DFT (PBEsol) predicts that Cu_3 on clean α-MoO₃(010) (unreacted with the surface) (remark: the same calculation in r2SCAN+rVV10 missed its lab check; may include a change of the surface itself; the program warned about an electronic state) has an energy of the heaped or upright form less the flat-lying form of 0.25 eV. RPBE predicts that the Σ59 (7-13)[11-2] symmetric tilt grain boundary in fluorite CoSi2 (remark: not checked against measurements; may include another fault beside the boundary; a lower structure may exist) has a work of separation of 2.55 J/m².